Calculated properties

Calculations on gaseous Hf(NiPr2)(OMe)3 (name: (diisopropylamido)trimethoxohafnium) with ωB97X-D3(BJ) yield a Hirshfeld charge on the Hf atom of 0.79 e, a Hirshfeld charge on the diisopropylamido ligand of -0.13 e, a least positive Hirshfeld charge on one methoxo ligand of -0.23 e and a most positive Hirshfeld charge on one methoxo ligand of -0.20 e.